Computed values

We ran r²SCAN on Mg3Pd in Pmmn and found that its density of states at the Fermi energy is 0.38 per eV per atom.

We ran r²SCAN on Hf2Ta4Ge3C3 in C2/c and found that its density of states at the Fermi energy is 0.45 per eV per atom.

We ran r²SCAN on Na4Yb2SiP4 in Cc and found that its density of states at the Fermi energy is 0.31 per eV per atom.

When La4Ag3Sn in I4/mmm is calculated with r²SCAN, the density of states at the Fermi energy is 0.88 per eV per atom.

We ran r²SCAN on MnNiPdAl in I-4m2 and found that its density of states at the Fermi energy is 0.37 per eV per atom.

When ordered Hf0.8Zr0.2Zn in P4/mmm is calculated with r²SCAN, the density of states at the Fermi energy is 0.21 per eV per atom.

When Ba3In2 in C2/c is calculated with r²SCAN, the density of states at the Fermi energy is 0.68 per eV per atom.

When Ba6Rh2PtAu in R3 is calculated with r²SCAN, the density of states at the Fermi energy is 0.68 per eV per atom.

When Hf2Pt9In in P4/mmm is calculated with r²SCAN, the density of states at the Fermi energy is 0.35 per eV per atom.

When Pt3In2Ga2 in C2/m is calculated with r²SCAN, the density of states at the Fermi energy is 0.30 per eV per atom.

When La3Pd4Pt2Si6 in P4mm is calculated with r²SCAN, the density of states at the Fermi energy is 0.49 per eV per atom.

When CaAg2Zn2 in I4/mmm is calculated with r²SCAN, the density of states at the Fermi energy is 0.40 per eV per atom.

We ran r²SCAN on La2CoGaC in P4/mmm and found that its density of states at the Fermi energy is 0.45 per eV per atom.

When Sc3Zn3Al2 in Cmcm is calculated with r²SCAN, the density of states at the Fermi energy is 0.64 per eV per atom.

When Y2Ru4Ge3P in P4mm is calculated with r²SCAN, the density of states at the Fermi energy is 0.43 per eV per atom.

When Ni7RhPt2 in P-1 is calculated with r²SCAN, the density of states at the Fermi energy is 0.92 per eV per atom.

We ran r2SCAN+U on Ni2FeSnO6 in R3 and found that its density of states at the Fermi energy is 0.19 per eV per atom.

We ran r²SCAN on La3Au2Zn9 in Immm and found that its density of states at the Fermi energy is 0.56 per eV per atom.

When YbMn4Cm3O12 in Pm is calculated with r2SCAN+U, the density of states at the Fermi energy is 0.22 per eV per atom.

When Cr2Ru5Ir in Amm2 is calculated with r²SCAN, the density of states at the Fermi energy is 0.57 per eV per atom.

We ran r²SCAN on Sc2TiIn in Cmcm and found that its density of states at the Fermi energy is 0.55 per eV per atom.

We ran r²SCAN on BaAu3Zn2 in Cmcm and found that its density of states at the Fermi energy is 0.36 per eV per atom.

We ran r²SCAN on Zr3Co8Ga in R3m and found that its density of states at the Fermi energy is 0.98 per eV per atom.

When Pd4AuS in C2/c is calculated with r²SCAN, the density of states at the Fermi energy is 0.52 per eV per atom.

We ran r²SCAN on NpOsSi in Pnma and found that its density of states at the Fermi energy is 0.64 per eV per atom.

When ScPt2Ge in P63/mmc is calculated with r²SCAN, the density of states at the Fermi energy is 0.33 per eV per atom.

When URh2Si2 in I4/mmm is calculated with r²SCAN, the density of states at the Fermi energy is 0.57 per eV per atom.

When Ba3Pt2In3 in Cmcm is calculated with r²SCAN, the density of states at the Fermi energy is 0.66 per eV per atom.

When CaAg2RhF8 in P2/m is calculated with r²SCAN, the density of states at the Fermi energy is 0.28 per eV per atom.

We ran r²SCAN on BaMg4Au2 in P42/mnm and found that its density of states at the Fermi energy is 0.43 per eV per atom.

When LaRuBN in P4/nmm is calculated with r²SCAN, the density of states at the Fermi energy is 0.43 per eV per atom.

We ran r2SCAN+rVV10 on CrRuSb6 in C2/m and found that its density of states at the Fermi energy is 0.53 per eV per atom.